compound	case	functional	remark	result
reaction RuCp2* → Ru(Cp)* + (Cp)* on Ru(0001) precovered with 7.5 NH per nm²	1.59 nm² surface supercell	RPBE//rev-vdW-DF2	the barrier may be too high, as the path starts above the reactants' lowest state; DFT didn't follow the whole path	E_a,app (from the gas-phase reactant) 3.19 eV
reaction Ir(MeCp)(chd)* → Ir(chd)* + (MeCp)* on Ir(111) precovered with 5.0 O per nm²	1.61 nm² cell, chd: 1,3-cyclohexadiene	rev-vdW-DF2	this method missed its lab check on clean surfaces' barriers; the barrier may be too high, as the path starts above the reactants' lowest state; any barrier to entering the layer is left out; DFT didn't follow the whole path	E_a,app (from the gas-phase reactant) -0.59 eV
H2O* → OH* + H* on O-precovered, Si-terminated tetragonal MoSi2(112) (7.3 O/nm²)	1.24 nm² surface supercell	rev-vdW-DF2	this method missed its lab check on clean surfaces' barriers; the layer has a lower arrangement that the search missed; the barrier may be too high, as the path starts above the reactants' lowest state; the surface itself rearranges; counts from the reactant's rearranged layer; the top may be too high, as its layer is in a higher form than the reactant's; may include a further rebuilding of the surface; any barrier to entering the layer is left out	E_a,app (from the gas-phase reactant) 0.14 eV
Ni(PF3)4(ads) → Ni(PF3)3(ads) + PF3(ads) on mixed-terminated (Al/Ni) NiAl(110)	-	RPBE//rev-vdW-DF2	-	E_a,app (from the gas-phase reactant) 1.66 eV
the reaction Zn(C2H5)2* → Zn(C2H5)* + C2H5* on Mo(110) precovered with 14.3 Zn per nm²	1.12 nm² cell	RPBE//rev-vdW-DF2	-	E_a,app (from the gas-phase reactant) 0.51 eV; transition-state energy relative to that on the clean surface, both referenced to the gas phase 1.03 eV
reaction SiCl3N(CH3)2* → SiCl2N(CH3)2* + Cl* on Si-terminated ZrSi2(021) (axes c < a < b)	-	RPBE//rev-vdW-DF2	-	E_a,app (from the gas-phase reactant) 1.20 eV
dissociation of adsorbed Al(CH3)3 into adsorbed Al(CH3)2 and CH3 on Cu-precovered, Al-terminated θ-CuAl2(001) (21.9 Cu/nm²)	1.46 nm² surface supercell	optB88-vdW//rev-vdW-DF2	the same calculation in rev-vdW-DF2 missed its lab check on clean surfaces' barriers; the layer has a lower arrangement that the search missed; the barrier may be too high, as the path starts above the reactants' lowest state; the surface itself rearranges; counts from the reactant's rearranged layer; the top may be too high, as its layer is in a higher form than the reactant's; the layer is metastable; the top lies below the separated reactants or products	E_a,app (from the gas-phase reactant) -0.95 eV; transition-state energy relative to that on the clean surface, both referenced to the gas phase -0.16 eV
RhCl(PF3)2* → Rh(PF3)2* + Cl* on Rh(111) precovered with 2.5 Cl/nm²	1.57 nm² surface supercell	r2SCAN+rVV10//rev-vdW-DF2	the same calculation in rev-vdW-DF2 missed its lab check on clean surfaces' barriers; the slab's lower magnetic state isn't used	E_a,app (from the gas-phase reactant) -3.61 eV; transition-state energy relative to that on the clean surface, both referenced to the gas phase 0.05 eV
the reaction C6H6* → cyclo[CCHCHCHCHCH]* + H* on Si-terminated C49-TiSi2(021) (axes a < c < b)	-	RPBE//rev-vdW-DF2	-	E_a,app (from the gas-phase reactant) 1.65 eV
formation of cyclo[CH2CH2CH2CH2CH2CH]* and H* from cyclo[CH2CH2CH2CH2CH2CH2]* on the Ni(111) facet	-	RPBE//rev-vdW-DF2	-	E_a,app (from the gas-phase reactant) 1.42 eV
cyclo[CH(CH3)CH2CH2CH2CH2]* → cyclo[C(CH3)CH2CH2CH2CH2]* + H* on Si-terminated PtSi(011) (b < a < c)	-	RPBE//rev-vdW-DF2	further bonds break past the saddle	E_a,app (from the gas-phase reactant) 1.30 eV
reaction RuO4* → RuO3* + O* on Al-terminated RuAl(100) precovered with 2.8 CH3 per nm²	1.07 nm² surface supercell	rev-vdW-DF2	this method missed its lab check on clean surfaces' barriers; the barrier may be too high, as the path starts above the reactants' lowest state	E_a,app (from the gas-phase reactant) -6.83 eV; transition-state energy relative to that on the clean surface, both referenced to the gas phase 0.30 eV
the reaction SiCl2I2* → SiCl2I* + I* on Si-terminated CoSi2(111)	-	RPBE//rev-vdW-DF2	-	E_a,app (from the gas-phase reactant) 0.86 eV
the reaction SiI3OC(CH3)(CHC(CH3)(O))* → SiI2OC(CH3)(CHC(CH3)(O))* + I* on Si-terminated NiSi2(111)	-	rev-vdW-DF2	this method missed its lab check	E_a,app (from the gas-phase reactant) -1.48 eV
the reaction Ti(N(CH3)2)4* → Ti(CH3NCH2)(N(CH3)2)3* + H* on Al-terminated γ-TiAl(110)	-	RPBE//rev-vdW-DF2	DFT didn't follow the whole path	E_a,app (from the gas-phase reactant) 1.93 eV
splitting of surface-bound CH3CH2CH3 into surface-bound CH3CH2CH2 and one hydrogen adatom on the nickel/silicon-terminated (010) face of NiSi (b the shortest axis, c the longest)	-	RPBE//rev-vdW-DF2	-	E_a,app (from the gas-phase reactant) 1.72 eV
elementary step CH3CH2CH3* → CH3CH2CH2* + H* at the Hf/N-terminated (100) surface of HfN	-	RPBE//rev-vdW-DF2	the program warned about an electronic state	E_a,app (from the gas-phase reactant) 1.74 eV